DFT results

Se substituting for P in ZnSnPSb (I212121) (1 in 8) was studied in PBEsol, where its substitution energy E_sub equals -0.14 eV.